Simulation summary

| crystal | symmetry | case | theory | result |
|---|---|---|---|---|
| anti-CdI2-type dititanium oxide | - | - | DFT-r2SCAN | atomic volume 12.2 A^3/atom |
| Hf₂S₁₀TiZr₂ | R3m | - | DFT-r2SCAN | theoretical density 5.348 g/cc; mean distance to the closest neighbouring atom 2.526 Å; lattice parameter a 4.673 Å; c lattice constant 44.71 Å; mean first-shell distance at the S site 2.814 Å |
| NiO₄V | Imma | +2.4% biaxial strain in the (001) plane | DFT-HSE06 | net magnetic moment μ 0.17 μ_B/atom |
| CsO₃RbSn₂ | R-3m | +1.2% shear strain between [1-100] and [0001] | WC | computed Eg 1.09 eV |
| AgNi₂Sn | Ama2 | - | DFT-HSE06 | atomic volume 14.6 A^3/atom |
| BiCu₃ | I4/mmm | - | DFT-r2SCAN | ΔEf 0.31 eV per atom |
| NbSe₄Te₂V₂ | P3m1 | - | TM | net magnetic moment μ 0.29 μ_B/atom |
| Pd3Cd | Pm-3m | - | LAK | atomic volume 17.5 A^3/atom |